crystal; symmetry; case; method; minimum hydrogen–nitrogen separation r_min [Å]; spring constant for stretching between hydrogen and the closest nitrogen atom [eV/Å²]; minimum hydrogen–boron separation r_min [Å]; spring constant for stretching between hydrogen and the closest boron atom [eV/Å²]; H–B distance (2nd to 4th nearest B atoms) [Å]; H–B stretching force constant for the 2nd to 4th nearest B atoms [eV/Å²]
BN (boron nitride); F-43m; hydrogen in an interstitial position (H_i), neutral, 1 unpaired electron; r²SCAN; 1.07; 14.9; 1.29; -1.3; 2.01; 3.8